DFT results

TASK run on vacant O site near the boundary between non-crystalline SiO2 and non-crystalline InGaZnO4, site in the amorphous InGaZnO4 film, 6.3 Å off interface 2, bonds to 2 indium and 2 zinc (remark: one site in one model; shallow levels aren't counted; a lower structure may be missing) finished: preferred charge state for a Fermi level at the valence band top of amorphous InGaZnO4 = 2 e, stable defect charge for the Fermi level at the bottom of the conduction band of amorphous InGaZnO4 = 0.00 e
hybrid DFT (HSE06) run on a Ga vacancy near the interface of amorphous Al2O3 on amorphous InGaZnO4, 0.4 Å into the amorphous InGaZnO4 from interface 1 (remark: one site in one model; shallow levels aren't counted; the defect moves or rebonds away from this site; includes a wider rearrangement of the stack) finished: preferred charge state for a Fermi level at the valence band top of amorphous InGaZnO4 = 3 e, stable defect charge for the Fermi level at the bottom of the conduction band of amorphous InGaZnO4 = -3 e